Simulation summary

vdW-DF3-opt1 gives the point defect V_As× (site 2 of 3) in AlB₃PAs₃ in Pm, monoclinic (32-atom supercell) a DOS within ~0.4 eV of EF of 0.120 states/eV per atom. r²SCAN gives the (11-20) TaVMoC₂ surface in R3m, rhombohedral (9.1 Å thick) a vacuum work function of 3.8 eV. GGA-PBEsol predicts that HfGeO4 in P-421m has a C13 of 152.8 GPa, a C33 of 470.8 GPa, a C44 of 114.5 GPa, a Hill-averaged Poisson ratio of 0.279, a longitudinal wave speed cL in a polycrystal of 6.814 km/s and an isotropic aggregate VS of 3.774 km/s. HISS predicts that the point defect Ni_Cu× (site 2 of 2) in Sc₄NiCu₃ in P4/mmm, tetragonal (32-atom supercell) has a DOS within ~0.4 eV of EF of 0.535 states/eV per atom. r²SCAN gives La₂Pd₂SiGe₃ in Amm2, orthorhombic a volumetric mass density of 7.351 g/cm^3, a mean nearest-neighbour distance of 2.676 Å, a unit-cell parameter a of 4.348 Å, a cell parameter along the b axis of 4.411 Å, a unit-cell parameter c of 17.35 Å and an average nearest-neighbor distance around Ge (CN = 3) of 2.522 Å. EV93 predicts that a (11-20) surface slab of TlCdInBr₆ (≈10 Å thick, Br → I substitution at the outermost Br sites) has an ionization energy of 6.3 eV. GGA-PBEsol gives TiSiC₂ in P3m1, trigonal an enthalpy of formation of -0.1 eV atom⁻¹. LDA gives the (10-10) Mn₃Ni surface in P6₃/mmc, hexagonal (12.8 Å thick) a DOS within ~0.2 eV of EF of 0.819 states/eV per atom. HSE gives Cs₂As₂P in Fmmm, orthorhombic (remark: doubtful: the cell and its end members may not have kept one structure) a mixing energy relative to Cs₂As₃ and Cs₂P₃ in the Fmmm structure of 20.92 meV atom⁻¹. r²SCAN gives Hf₅Zr₃N₈O₄ in Imm2, orthorhombic a volume of 17 Å^3/atom. r²SCAN+D3(BJ)-ATM gives Cl substituting for Se (site 1 of 6) in NbMo3Se6Te2 in P1 (1 in 12) a DOS within ~0.4 eV of EF of 0.467 states/eV per atom. r²SCAN-L predicts that the point defect Tiᵢ× in Ti₃FeS₆ in P-31c, trigonal (relative to the pure elements, supercell of 40 atoms) (remark: doubtful: it includes the strain energy of another functional's geometry) has an energy of formation of -2.0 eV. HISS+SOC gives the (11-20) Cd₃S₂Te surface in P3m1, trigonal (6.4 Å thick) a calculated band gap of 2.6 eV. GGA-PBEsol gives the point defect Te_S (site 1 of 4) in K₄PdP₂S₈ in P-1, triclinic (doped with 12.5% tellurium) a calculated max. energy gap near EF of 1.476 eV and a calculated energy of the lowest unoccupied state relative to the highest occupied state of 1.476 eV. HSE gives the point defect As_Te× (6-fold site) in a sheet of As₂Te₃ (arsenic(III) telluride) (35-atom supercell) a calculated max. energy gap near EF of 0.992 eV and a calculated energy of the lowest unoccupied state relative to the highest occupied state of 0.000 eV. r²SCAN gives the point defect Al_As (site 2 of 2) in Y₈GeAs₄S₃ in R-3m, rhombohedral (1 in every 8 substituted) a unit-cell parameter a of 8.135 Å, a unit-cell parameter c of 19.88 Å, a ⟨dNN⟩ (dopant site, 6-fold coordination) of 2.911 Å and a volume change per atom of 0.711 %.